Simulation summary

Q: What does r2SCAN+rVV10 give for the reaction C=C + HCl → C(Cl)-CH of one molecule with one C=C bond in hydrogenated a-C containing 36 atom % H (C96H54 supercell) (at one 1.32 Å bond picked as typical, with the attacked C bonded to 3 C, and the double bond's other C to 1 H and 2 C at angles of 117° and 122° to the bond, with the molecule beside it, before it reacts) (remark: the glass is a bond-switching model)?
A: The atoms-in-molecules (AIM) charge on the C undergoing attack is 0.07 e, the Bader charge of the other carbon atom of the double bond is -0.14 e, the Bader charge q of the Cl from the incoming molecule is -0.35 e and the Bader charge on the transferred H atom is 0.32 e.